First-principles data

DFT-r2SCAN run on hexagonal Ti5MnSn3 in P63/mcm, No. 193 finished: DOS at EF = 0.82 per eV per atom